DFT results

fluorite-type Al2Cu by PBE (remark: without LO-TO splitting) → highest-frequency Γ mode without LO–TO splitting 272 1/cm
TaWSe2Te2 (P-6m2) by PBE → electronic density of states near the Fermi level (within about 0.2 eV) 0.521 states/eV per atom
In4GaAlSb6 (Cm) by PET-MAD-S 1.6 (machine-learned potential) → Θ_D (elastic) 214.3 K
TiNi4Al (F-43m), -2.4% biaxial strain in the (001) plane by r2SCAN → electronic density of states near the Fermi level (within about 0.2 eV) 0.775 states/eV per atom, strain-induced change in total energy 12.82 meV per atom, average in-plane stress (σ_xx + σ_yy)/2 (tensile > 0) -7.198 GPa
6H-germanium carbide, started as P63mc (form 1) by GFN1-xTB (tight binding) → B_0 160 GPa
silicon dioxide (I41/amd), at 9 GPa by TPSS (remark: doubtful: it includes the strain energy of another functional's geometry) → enthalpy relative to the P3121 phase -15.15 meV per atom
Ag3Cu3Sn2 (Pmm2), -1.5% biaxial strain in the (001) plane by PBE → electronic density of states near the Fermi level (within about 0.2 eV) 0.282 states/eV per atom
O3-sodium cobalt oxide by HSE06 → computed min. direct gap 4.226 eV
BaFe2P2I2 (Immm), spins ferromagnetic by PBEsol → ΔE_f -0.46 eV atom⁻¹
PrAu2Cd (Fm-3m), +0.75% biaxial strain in the (001) plane by MACE-MPA-0 (machine-learned potential) (remark: not the ground state) → strain-induced change in total energy 0.509 meV per atom, average in-plane stress (σ_xx + σ_yy)/2 (tensile > 0) 0.475 GPa
hexagonal molybdenum monophosphide, -2% biaxial strain in the (10-10) plane by PBE → c-axis lattice parameter 3.131 Å, density 7.424 g/cm3, average nearest-neighbour interatomic distance 2.433 Å, smallest first-neighbour distance of molybdenum 2.433 Å, maximum first-shell Mo–neighbour separation r_max 2.448 Å, relative change in the (10-10) interplanar spacing 1.693 % [expt.: unstrained MoP (P-6m2): density 7.34 g/cm³; unstrained MoP (WC type, hexagonal, P-6m2): a = 3.23, c = 3.207 Å]
ordered In0.5Ga0.5P0.5As0.5 (P3m1), +2.4% biaxial strain in the (0001) plane by HSE06 → computed min. direct gap 0.521 eV